Simulation summary

PBEsol+SOC gives the (10-10) surface of RbFeMo2O8 (space group P-3) (4.9 Å film) (remark: not the ground state) a magnetic moment of 0.25 μB/atom.